Computed values

| crystal | space group | case | theory | remark | result |
|---|---|---|---|---|---|
| densified vitreous SiO2 | - | one H2 molecule, at rest in the lowest-energy site of one cell, centered 2.76 Å from the nearest atom of the pristine glass, shortest contact H–O 2.47 Å | r2SCAN+rVV10 | the glass is a bond-switching model | highest harmonic frequency of the guest (host atoms fixed) 4360 cm^-1; guest harm. vib. freq. (2nd highest, glass fixed) 380 cm^-1; 3rd highest harmonic eigenfrequency of the guest with the glass immobilised 330 cm^-1; 4th highest guest harmonic frequency in the frozen-host approximation 290 cm^-1; 5th highest guest harmonic frequency in the frozen-host approximation 240 cm^-1; 6th highest guest harmonic frequency in the frozen-host approximation 170 cm^-1 |
| polar Pca2₁ phase of ZrO2 with 12.5 cat.% Ce | - | one Zr28Ce4O64 quasi-random supercell as a single-domain (111) film, equibiaxial strain of -2%, Voigt axes set with 1 on the long axis and 3 on the polarization vector counted from the fluorite structure | DFT-LDA | not checked against measurements | piezoelectric coefficient e33 -2.88 C/m2; piezoelectric coefficient e31 -0.10 C/m2; piezoelectric coefficient e32 -1.85 C/m2; piezoelectric coefficient e15 0.12 C/m2; piezoelectric coefficient e24 1.08 C/m2 |
| CH3N(CH2)NH2* → CH3N(CH)NH2* + H* on Ru(0001) | - | - | rev-vdW-DF2 | this method missed its lab check | ETS − EIS, with the adsorbed reactant as initial state 0.49 eV |
| gas-phase reaction SnH3(OiPr) → SnH3(OH) + propene | - | - | ωB97M-V//PBE0-D3(BJ) | not checked against measurements | enthalpy of activation at 298 K (one step) 251.7 kJ mol⁻¹; one-step activation free energy at 298 K and 1 bar 249 kJ mol⁻¹; one-step activation free energy at 500 K and 1 bar 248 kJ mol⁻¹; one-step activation free energy at 700 K and 1 bar 246 kJ mol⁻¹ |
| one Ga atom on free-standing graphene with a divacancy whose 4 rim atoms are replaced by N and O in turn | - | - | HSE06+rVV10 on r2SCAN+rVV10 geometries | not checked against measurements | through-plane migration barrier across the sheet from the landing site 1.68 eV |
| the reaction cyclo[CH(SiI2)CHCHCHCH]* → (Cp)* + SiI2* on Si-terminated tetragonal MoSi2(112) | - | - | RPBE//rev-vdW-DF2 | the surface itself rearranges | ETS − EIS, with the adsorbed reactant as initial state 0.98 eV |
| AsGaPd5 | P4/mmm, tetragonal | geometry optimized at the r²SCAN level | DFT (PBEsol) | - | ρ₀λ product along a (constant mean free path approximation) 43.9 ×10⁻¹⁶ Ω m²; c-axis ρ₀λ figure of merit in the constant-mean-free-path approximation 32.4 ×10⁻¹⁶ Ω m²; ρλ product (constant mean free path, from the direction-averaged conductivity) 39.2 ×10⁻¹⁶ Ω m² |
| monoclinic HfO2 | P21/c | Al on Hf's site next to Sn on Hf's site, charge -3 | r2SCAN meta-GGA | such values missed their lab check | initial-state O 1s core-level shift ΔEB with respect to the perfect crystal for the atom at 4.4 Å from the defect centre -0.96 eV |
| non-crystalline Si3N4 with 4.3 surface NH2 and 4.3 surface NH per square nanometer | - | HfCl4 adsorbed on a full inhibitor layer of pivalic acid (bound by tBuCOOH + NH2* → C5H9O2* + NH3; 3.4 per nm²), less one molecule per cell,, 1.16 nm² periodic slab model | r2SCAN+rVV10 | one patch of a glass that a learned potential made; the slab has a lower form | shortest distance from the molecule's Cl to the surface's H 2.34 Å; shortest distance from the molecule's Hf to the surface's N 2.60 Å; minimum Hf(molecule)–O(inhibitor) distance 2.09 Å; height of the precursor Hf atom above the topmost heavy atom of the undisturbed layer -2.5 Å; net Bader charge of the adsorbed molecule -0.10 e |
| Si-substituted Hf0.5Zr0.5O2 with the tetragonal P42/nmc structure and an Si cation fraction of 12.5% | - | zero stress, one Hf14Zr14Si4O64 special quasirandom structure (SQS) | DFT (PBEsol) | not checked against measurements; the tetragonal cell is distorted, and is tetragonal only on average | pseudocubic short-axis length 4.999 Å; middle pseudocubic lattice parameter 5.051 Å; longest pseudocubic lattice parameter 5.215 Å |
| reaction [Ni(H2O)6]²⁺ + C6H6NO6³⁻ ⇌ [Ni(C6H6NO6)(H2O)2]⁻ + 4 H2O in aqueous solution | - | ligand, in any protonation state: nitrilotriacetate | ωB97M-V/SMD//B3LYP-D4 with 12 explicit outer waters | this method missed its lab check; the method's mean absolute error on like measurements is 1.8 log units | log K for binding at 25 °C 19.9; ΔrG° at 25 °C -113.6 kJ mol⁻¹ |
| hafnium zirconate | Pc, monoclinic | C atom occupying an O lattice site complexed with an O-site vacancy (C_O–V_O), polar orthorhombic phase, Hf and Zr in alternate (001) planes, charge -1, spin 1/2, on the O site with 1 Hf and 2 Zr at a mean 2.11 Å and the O site with 2 Hf and 2 Zr at a mean 2.19 Å, about C1 symmetry, nucleus: Zr with 6 O at 2.11 to 2.23 Å, with the most spin | HSE06 hybrid DFT | this charge is never the stable one | ⁹¹Zr nuclear quadrupole coupling constant (NQCC) -48.7 MHz; nuclear quadrupole coupling asymmetry η 0.57; site spin magnetisation (Voronoi-cell integration) 0.353 electrons; PAW-sphere s spin population of the atom 0.040 electrons; net p-electron spin within the atom's projector augmented-wave sphere 0.009 electrons; integrated d spin density inside the atomic PAW sphere 0.124 electrons |